Computed values

Compound, Symmetry, Case, Method, Remark, net magnetization [μB/atom]
W₃Mo₃Co₇, R3m, on the lattice of Nb3Mo3Co7, PBEsol, -, 0.11
Co₂Au, I4/mmm, -, PBE, -, 1.15
MnZnO2, P3m1, spins ferromagnetic, PBEsol, -, 1.24
FeCo₂Ni, P4/mmm, -, LDA, -, 1.43
strontium manganese trioxide (SrMnO₃), P6₃/mmc, spins alternating (0001) planes, r²SCAN, -, 0.00
CoIn₂, I4/mmm, -, PBE, -, 0.25
LiLaRu2O6, P4/mmm, -, PBE, doubtful, 0.11
Cs4BaNi3F12, R-3m, -, r²SCAN, -, 0.30
GdVO3, P21/c, -, PBE+U, -, 0.00
chromic fluoride (CrF₃), R-3c, -, PBEsol, -, 0.75
CaMgMn₂Bi₄, Pmm2, -, PBEsol, -, 0.00
ZrVFe, Amm2, -, PBE, -, 0.00
layered perovskite SRO214, I4/mmm, -1.6% biaxial strain in the (001) plane, revPBE, -, 0.00
RbFeTe2, C2/c, -, HSE06, -, 0.00
RbIn₂CoF₁₀, Pmma, -, r²SCAN, -, 0.00
KCrAs₂S₇, C2, +2.4% biaxial strain in the (001) plane, HSE06, -, 0.27